First-principles data

| Compound | Case | Method | Remark | Defect level (0/-1) above the valence band edge of monolayer WS2 [eV] |
|---|---|---|---|---|
| S vacancy plus F close to the interface between amorphous HfO2 and a WS2 monolayer | z = 1.5 Å into the WS2 monolayer, with z = 0 at interface 1 | HISS | one site in one model; a metastable level in HSE06; the same calculation in HSE06 missed its lab check | 1.94 |